{"compound": "reaction MoH2Cp2* → MoH2(cyclo[CCHCHCHCH])(Cp)* + H* on Si-terminated tetragonal MoSi2(112) precovered with 3.0 (Cp) per nm²", "system": "1.65 nm² cell", "method": "RPBE//rev-vdW-DF2", "remark": "the search may have missed a lower arrangement of the layer", "ETS − E(gas-phase reactant) [eV]": 2.91}
{"compound": "aqueous conversion of [La(H3SiO4)(OH)(H2O)6]⁺ (square antiprismatic, singlet, ligand bound by 1 O, protonated at O ×3) to [La(H3SiO4)(OH)(H2O)4]⁺ (octahedral, singlet, ligand bound by 1 O, protonated at O ×3)", "system": "balanced by liquid water; ligand, in any protonation state: silicate", "method": "PBE0-D3(BJ)/SMD//B3LYP-D4 with no outer waters", "remark": "not checked against measurements", "ΔG⦵ at 25 °C [kJ/mol]": 15.8}
{"compound": "hydroxylated (1̄11) face of monoclinic-phase HfO₂ bearing 2.3 terminal and 2.3 bridging OH groups per square nanometer", "system": "surface Hf atom (bonded to 6 O, and to I of the adsorbate; 1.6 Å below the adsorbate-free surface's top heavy atom; one of 3 alike) beside intact adsorbed TiI4, coverage 0.76 per nm²", "method": "r²SCAN ΔSCF on r²SCAN+rVV10 geometries", "remark": "its lab check passed, but had no case like this; a bond of the surface opens; less sure for a transition metal in a compound", "Hf 4f7/2 CLS relative to the substrate component [eV]": 0.15, "initial-state Hf 4f7/2 chemical shift referenced to the substrate signal [eV]": 0.15, "Hf 4f7/2 XPS shift due to final-state effects, measured from the substrate's own peak [eV]": 0.00}
{"compound": "α-quartz SiO₂(0001) bearing 9.7 nm⁻² geminal silanols, OH-to-Cl exchanged at 6.3 nm⁻²", "system": "one impact of a neutral 50 eV Ar atom, incident along the normal, aimed at a point 0.1 Å from the highest Si atom, on a line that passes 1.97 Å from Cl 2.7 Å above the top and 1.32 Å from H 1.7 Å above the top, slab at 0 K", "method": "PBEsol on r²SCAN geometries", "remark": "not checked against measurements; a longer run might end differently; one trajectory, not a mean", "reaction energy for initial slab + free projectile → relaxed slab + outgoing species at rest [eV]": 3.25}
{"compound": "amorphous In-Ga-Zn-O (In:Ga:Zn = 4:2:3)", "system": "In atom (bonded to 5 O; to 6 O without the defect; 2.58 Å from the defect) at an O vacancy (charge +2; the missing O was bonded to 4 In; nearest metals In at 2.3 Å, In at 2.5 Å, In at 2.6 Å, Zn at 3.2 Å and In at 3.4 Å)", "method": "r²SCAN", "remark": "such values missed their lab check, which had only other elements; a learned potential made the glass", "C_Q (e²qQ/h) of ¹¹⁵In [MHz]": 268, "ηQ": 0.15}
{"compound": "monoclinic ZrO₂", "system": "Si_Zr-Y_Zr complex, charge -1, C1 symmetry, local vibrational mode: the highest of 3", "method": "RPBE at r²SCAN's lattice", "remark": "its lab check passed, but had no case like this", "harmonic frequency [cm⁻¹]": 892}
{"compound": "normal spinel Al₂MgO₄", "system": "point defect Y_Mg", "method": "HSE06", "remark": "a lower state may be missing; a further charge may be stable; this method missed its lab check", "highest thermodynamically stable charge state [e]": 1, "lower limit of the stable charge states [e]": 0.00}
{"compound": "acetic acid-induced Ga–As scission in Ga(OH)₂(H₂O)-AsH₂ (a cluster mimicking GaAs) in aqueous medium", "system": "3 further explicit waters, etchant at 1 mol/L, a path on which the metal first binds the new group", "method": "PBE0-D3(BJ)/SMD//B3LYP-D4", "remark": "this method missed its lab check; includes the metal's uptake of water; the metal may hold too few waters", "free energy of intermediate 1 (bond not yet cleaved, new ligand other than water bound to the metal) at 25 °C with respect to the separated reactants [kJ/mol]": -21.0, "Gibbs free energy of the second transition state (H transfer) relative to the separated reactants at 25 °C [kJ/mol]": 43.8}
{"compound": "AlRu", "space_group": "Pm3̄m, No. 221", "system": "interstitial N paired with interstitial O, CsCl type structure, 108-site supercell, 3.69 Å apart, sharing no host neighbours, N beside 2 Al and 4 Ru, O beside 2 Al and 2 Ru", "method": "PBEsol on rescaled r²SCAN geometries", "remark": "not checked against measurements; the interaction reaches far, so further shells and periodic images may matter", "binding energy Eb (positive values indicate an attractive interaction) [eV]": -0.157}
{"compound": "reaction Al(N(CH3)2)3Cl* → Al(N(CH3)2)2Cl* + N(CH3)2* on Al/Cu-terminated η2-CuAl(001) (axes b < c < a)", "method": "harmonic transition-state theory on optB88-vdW//rev-vdW-DF2", "remark": "the same calculation in rev-vdW-DF2 missed its lab check on barriers; DFT didn't follow the whole path", "log10 of the forward rate constant in s⁻¹ at 200 °C": 5.0, "log10 of the forward rate constant in s⁻¹ at 300 °C": 6.5, "log10 of the forward rate constant in s⁻¹ at 400 °C": 7.5, "log10 of the reverse rate coefficient in s⁻¹ per surface site at 300 °C, for unit coverages of the reacting species": 2.7}
{"compound": "intermediate of the gas-phase abstraction WO2Cl2 + GeH3 → WO2Cl + GeH3Cl", "system": "doublet, with both the old and the new bonds, off the path", "method": "PW6B95-D3(BJ)//ωB97X-D3(BJ)", "remark": "not checked against measurements; strong spin-orbit coupling is left out", "ΔH(298 K) relative to separated reactants [kJ/mol]": -21.1}
{"compound": "adsorbed H₂ on Ir(211) with preadsorbed O at 9.1 atoms/nm²", "system": "1.09 nm² cell", "method": "RPBE//rev-vdW-DF2", "remark": "the same calculation in rev-vdW-DF2 missed its lab check on clean surfaces; a pose with a barely broken bond is lower; an adsorbed state may be short-lived; the layer has a lower arrangement that the search missed; the search may have missed a lower arrangement of the layer", "E_ads (negative if bound) [eV]": 0.02}
{"compound": "Ta₄N₅", "space_group": "I4/m, No. 87", "system": "Be diffusing interstitially", "method": "PBEsol on r²SCAN geometries", "remark": "not checked against measurements; a lower path may be missing", "energy barrier for migration parallel to [001] [eV]": 4.96, "upper bound on the 3D migration barrier [eV]": 5.04, "highest saddle-point energy along the Be diffusion path relative to bulk Be [eV]": 5.57}
{"compound": "amorphous ternary oxide containing gallium and zinc in a mole ratio of 5 to 1", "system": "Ga atom (bonded to 4 O at 1.84 Å), defect-free, quenched sample 5", "method": "HSE06 on r²SCAN geometries", "remark": "such values missed their lab check; a learned potential made the glass", "⁷¹Ga quadrupolar coupling constant C_Q [MHz]": -20.1}
{"compound": "amorphous In-Ga-Zn-O (In:Ga:Zn = 2:1:3)", "system": "O atom (of a hydroxyl; neighbours Zn at 1.97 Å (which has 4 O), In at 2.14 Å (6 O); H at 1.004 Å; 1.0 Å from the defect) at interstitial H (charge -1; as a hydroxyl; nearest metals Zn at 2.3 Å, In at 2.5 Å, Zn at 2.6 Å, In at 2.8 Å and In at 2.8 Å)", "method": "LAK on r²SCAN geometries", "remark": "such values missed their lab check; a learned potential made the glass; it may ionize in a larger cell; metals trap two of the electrons, and in HSE06 such forms are almost never as stable as charge +1", "¹⁷O C_Q [MHz]": 5.16, "ηQ": 0.28}
{"compound": "clean Pt(111) single-crystal surface", "system": "ordered monolayer of the amine C4H11N (R-NH2 → RNH2*, R = butyl), 4.28 molecules per nm², 2 per cell", "method": "rev-vdW-DF2", "remark": "this kind of calculation missed its lab check; such tilts were far too large", "average tail tilt angle from the surface normal [degrees]": 37.5}
{"compound": "diffusion of the interstitial N along the coincidence interface of B20 CoSi(001) with Ti-terminated TiN(111)", "system": "matched at 6:15 surface cells, rotated by 0°, TiN strained by 1.5% and -2.4%", "method": "GGA-PBEsol", "remark": "the same calculation in r2SCAN missed its lab check; an idealized interface; not relaxed in its magnetic state; the interface was relaxed in a higher electronic state", "migration activation energy Ea,m parallel to [100] [eV]": 1.49, "migration activation energy Ea,m parallel to [010] [eV]": 1.68, "migration barrier along the easiest direction, referenced to bulk [eV]": 0.51, "migration barrier in the easiest direction minus the bulk's, plus the segregation energy [eV]": -3.20}
{"compound": "zincblende AlAs", "system": "point defect Cr_Al, in its lowest form at each charge", "method": "HSE06", "remark": "not checked against measurements", "hydrostatic strain-induced shift in formation energy for charge state q = 0 at ΔV/V = -1.5% [meV]": 9, "hydrostatic strain-induced shift in formation energy for charge state q = 0 at ΔV/V = +1.5% [meV]": -10, "change in defect formation energy at -2% biaxial strain in the (001) plane, most favorable orientation, charge state 0 [meV]": -103, "change in defect formation energy at +2% biaxial strain in the (001) plane, most favorable orientation, charge state 0 [meV]": -91, "change in defect formation energy at -1% strain under uniaxial stress along [110] for charge state 0, most favorable orientation [meV]": -14, "change in defect formation energy at +1% strain under uniaxial stress along [110] for charge state 0, most favorable orientation [meV]": -54}
{"compound": "V_Ge near the interface of HfO₂/SiO₂ on Si₀.₇₅Ge₀.₂₅(001) strained to Si", "system": "7.3 Å into the Si0.75Ge0.25 from interface 4, the lower (001) face of Si0.75Ge0.25 against SiO2, at a site bonded to 1 Ge + 3 Si, Fermi level at the VBM of Si0.75Ge0.25, against Ge", "method": "r²SCAN", "remark": "one site in one model; a nearby site is lower; a lower state of another sort isn't counted; not checked against measurements", "formation energy of the +2 charge state [eV]": 3.85}
{"compound": "Y at the Σ7 symmetric tilt grain boundary of bcc Mo with boundary plane (321) and tilt axis [1̄11]", "system": "substituting for Mo 3.6 Å from the boundary plane, one solute atom per 0.93 nm²", "method": "r²SCAN", "remark": "this method missed its lab check", "segregation energy ΔE_seg from a bulk Mo substitutional site (negative if bound) [eV]": -0.23}
{"compound": "2H-WS₂", "space_group": "P6₃/mmc, No. 194", "system": "Mo_W-Hᵢ complex, 2H polytype, at the measured lattice, charge +1, Cs symmetry, atom: the defect's H, with 3 W as neighbours", "method": "r²SCAN", "highest local vibrational mode (LVM) frequency with only this atom allowed to move [cm⁻¹]": 1587, "Einstein-oscillator wavenumber ν̃_E for one atom vibrating along its second-stiffest axis in an otherwise rigid lattice [cm⁻¹]": 1581, "Einstein wavenumber along the softest principal axis (all other atoms fixed) [cm⁻¹]": 732}
{"compound": "amorphous In-Ga-Zn-O (In:Ga:Zn = 4:1:1)", "system": "O atom (bonded to 3 In and 1 Zn at 2.13 to 2.23 Å), defect-free, quenched sample 5", "method": "r²SCAN", "remark": "such values missed their lab check; a learned potential made the glass", "¹⁷O C_Q [MHz]": -2.39, "ηQ": 0.33}
{"compound": "antipolar orthorhombic (Pbca) HfO2 with S on 3.12% of the anion sites", "system": "stress-free, Hf32O62S2 cell", "method": "HSE06 on r²SCAN+rVV10 geometries", "remark": "not checked against measurements", "calculated VBM–CBM gap (counting any defect levels) [eV]": 4.9}
{"compound": "initially clean Al(111) with 4.8 F atoms added per nm²", "system": "recoil ejection of F from the surface, kick along the outward normal to the F atom, which has 1 F-Al bond to the surface and is outermost, 0.83 nm² cell at 0 K, one trajectory after a recoil of 8.143 eV", "method": "r²SCAN molecular dynamics", "site-projected magnetic moment of the F (atomic spheres) at 6.19 fs [μB]": 0.00, "site-projected magnetic moment of the F (atomic spheres) at 13.65 fs [μB]": 0.00, "site-projected magnetic moment of the F (atomic spheres) at 21.34 fs [μB]": 0.00, "site-projected magnetic moment of the F (atomic spheres) at 32.72 fs [μB]": 0.38, "site-projected magnetic moment of the F (atomic spheres) at 46.11 fs [μB]": 0.46, "site-projected magnetic moment of the F (atomic spheres) at 58.33 fs [μB]": 0.49}